Calculated properties

Crystal, Space group, Functional, Result
MnZr2Se4, C2/m, DFT (r2SCAN), Zr quadrupolar coupling constant CQ (absolute value) 18.8 MHz; highest Zr NQR frequency 5.64 MHz
EuPdGe3, I4mm, DFT (r2SCAN), Pd quadrupolar coupling constant CQ (absolute value) 39.5 MHz; highest Pd NQR frequency 11.8 MHz
CaMgSn5, Cmmm, DFT (r2SCAN), Mg quadrupolar coupling constant CQ (absolute value) 3.41 MHz; highest Mg NQR frequency 0.971 MHz
Sc2ZrZn8, Immm, DFT (r2SCAN), Zr quadrupolar coupling constant CQ (absolute value) 32.2 MHz; highest Zr NQR frequency 9.08 MHz
La3Pd6Ag2, Im-3m, DFT (r2SCAN), Pd quadrupolar coupling constant CQ (absolute value) 201 MHz; highest Pd NQR frequency 53.5 MHz; EFG Vzz (Ag) 16.5 ×10²¹ V/m²; Ag quadrupolar asymmetry parameter ηQ 0.00
SrIrSbO6, P-31c, DFT (r2SCAN), Sb quadrupolar coupling constant CQ (absolute value) 85.5 MHz; highest Sb NQR frequency 25.7 MHz; EFG Vzz (O) -7.75 ×10²¹ V/m²; O quadrupolar asymmetry parameter ηQ 0.99; O quadrupolar coupling constant CQ (absolute value) 4.80 MHz; highest O NQR frequency 1.27 MHz
ErNiGa, Pnma, DFT (r2SCAN), Ga quadrupolar coupling constant CQ (absolute value) 24.5 MHz; highest Ga NQR frequency 12.2 MHz
CaLaCuAl7, P4mm, DFT (r2SCAN), La quadrupolar coupling constant CQ (absolute value) 29.0 MHz; highest La NQR frequency 6.20 MHz; EFG Vzz (Cu) -0.84 ×10²¹ V/m²; Cu quadrupolar asymmetry parameter ηQ 0.00; Cu quadrupolar coupling constant CQ (absolute value) 4.49 MHz; highest Cu NQR frequency 2.24 MHz
La3CuN, P4/mbm, r2SCAN+rVV10, N quadrupolar coupling constant CQ (absolute value) 0.186 MHz; highest N NQR frequency 0.140 MHz
TiNbNi14, P4/mmm, DFT (r2SCAN), Nb quadrupolar coupling constant CQ (absolute value) 4.90 MHz; highest Nb NQR frequency 0.816 MHz
K3Cr3TaSe8, R-3m, r2SCAN+rVV10, Cr quadrupolar coupling constant CQ (absolute value) 8.38 MHz; highest Cr NQR frequency 4.19 MHz
BaPdGa, P213, DFT (r2SCAN), Pd quadrupolar coupling constant CQ (absolute value) 175 MHz; highest Pd NQR frequency 52.4 MHz; EFG Vzz (Ga) 9.60 ×10²¹ V/m²; Ga quadrupolar asymmetry parameter ηQ 0.00; Ga quadrupolar coupling constant CQ (absolute value) 39.7 MHz; highest Ga NQR frequency 19.8 MHz
Pt2InBi, P-6m2, DFT (r2SCAN), Bi quadrupolar coupling constant CQ (absolute value) 95.1 MHz; highest Bi NQR frequency 15.9 MHz
Ag6AlSb, P4/mmm, DFT (r2SCAN), Sb quadrupolar coupling constant CQ (absolute value) 53.5 MHz; highest Sb NQR frequency 16.1 MHz
Mg2Ir3In, Cmmm, DFT (r2SCAN), In quadrupolar coupling constant CQ (absolute value) 62.5 MHz; highest In NQR frequency 9.86 MHz
CaTi2F10, C2, DFT (r2SCAN), Ti quadrupolar coupling constant CQ (absolute value) 51.8 MHz; highest Ti NQR frequency 10.9 MHz
Y2InN, Cmcm, DFT (r2SCAN), N quadrupolar coupling constant CQ (absolute value) 0.477 MHz; highest N NQR frequency 0.372 MHz
TiCu4ZnAl2, P4/mmm, DFT (r2SCAN), Cu quadrupolar coupling constant CQ (absolute value) 6.59 MHz; highest Cu NQR frequency 3.29 MHz; EFG Vzz (Zn) 2.61 ×10²¹ V/m²; Zn quadrupolar asymmetry parameter ηQ 0.00; Zn quadrupolar coupling constant CQ (absolute value) 7.70 MHz; highest Zn NQR frequency 2.31 MHz
CaPd8Zn4, I4/mmm, DFT (r2SCAN), Zn quadrupolar coupling constant CQ (absolute value) 10.4 MHz; highest Zn NQR frequency 3.10 MHz
Ba2Cu3VS6, C2/c, DFT (r2SCAN), V quadrupolar coupling constant CQ (absolute value) 2.43 MHz; highest V NQR frequency 0.519 MHz
molybdenum nickel boride, Immm, DFT (r2SCAN), Ni quadrupolar coupling constant CQ (absolute value) 11.3 MHz; highest Ni NQR frequency 6.03 MHz; EFG Vzz (B) 0.46 ×10²¹ V/m²; B quadrupolar asymmetry parameter ηQ 0.52; B quadrupolar coupling constant CQ (absolute value) 0.456 MHz; highest B NQR frequency 0.238 MHz
Sr2ZrTe4, Pbam, r2SCAN+rVV10, Zr quadrupolar coupling constant CQ (absolute value) 27.9 MHz; highest Zr NQR frequency 8.35 MHz
CaCo2C2, I4/mmm, DFT (r2SCAN), Co quadrupolar coupling constant CQ (absolute value) 8.22 MHz; highest Co NQR frequency 1.76 MHz; EFG Vzz (C) 0.07 ×10²¹ V/m²; C quadrupolar asymmetry parameter ηQ 0.00
Ca2MgAl, P4/mmm, DFT (r2SCAN), Mg quadrupolar coupling constant CQ (absolute value) 4.13 MHz; highest Mg NQR frequency 1.24 MHz; EFG Vzz (Al) 1.46 ×10²¹ V/m²; Al quadrupolar asymmetry parameter ηQ 0.00; Al quadrupolar coupling constant CQ (absolute value) 5.17 MHz; highest Al NQR frequency 1.55 MHz